r2SCAN predicts that a neutral N monovacancy (next to 1 Hf and 5 Zr) in ordered Hf₀.₂Zr₀.₈N [I4/m] (30 atoms per supercell) has a mean radial shift ⟨Δr⟩ of the defect's first neighbours (negative if inward) of 0.037 Å and a largest displacement magnitude among host-lattice atoms of 0.056 Å.

PBE gives a neutral B vacancy in BAl5N6 [R3] (48-atom cell) a mean radial shift ⟨Δr⟩ of the defect's first neighbours (negative if inward) of 0.372 Å and a largest displacement magnitude among host-lattice atoms of 0.443 Å.

PBEsol predicts that a neutral Bi vacancy in Na6TlBi [R-3m] (32-atom cell) has a mean radial shift ⟨Δr⟩ of the defect's first neighbours (negative if inward) of 0.035 Å and a largest displacement magnitude among host-lattice atoms of 0.261 Å.

r2SCAN+D3(BJ) predicts that a neutral Pt vacancy in HfPtSe2Te2 [P3m1] (24-atom cell) has a mean radial shift ⟨Δr⟩ of the defect's first neighbours (negative if inward) of -0.181 Å and a largest displacement magnitude among host-lattice atoms of 0.375 Å.

r2SCAN+rVV10 predicts that a neutral Pt vacancy in Sn2PtS3Se3 [Cm] (36-atom cell) has a mean radial shift ⟨Δr⟩ of the defect's first neighbours (negative if inward) of 0.107 Å and a largest displacement magnitude among host-lattice atoms of 0.485 Å.

PBE gives a neutral Al-on-Ga antisite (site 1 of 2) in GaAl2N3 [Cm] (36-atom cell) a mean radial shift ⟨Δr⟩ of the defect's first neighbours (negative if inward) of -0.054 Å and a largest displacement magnitude among host-lattice atoms of 0.062 Å.

PBE predicts that a neutral Al antisite on the Fe site in AlB₂Fe₂ [Cmmm] (25 atoms per supercell) has a mean radial shift ⟨Δr⟩ of the defect's first neighbours (negative if inward) of 0.061 Å and a largest displacement magnitude among host-lattice atoms of 0.110 Å.

r2SCAN predicts that a neutral Ru monovacancy in Ru₃Ta [Pm3̄m] (32 atoms per supercell) has a mean radial shift ⟨Δr⟩ of the defect's first neighbours (negative if inward) of -0.019 Å and a largest displacement magnitude among host-lattice atoms of 0.033 Å.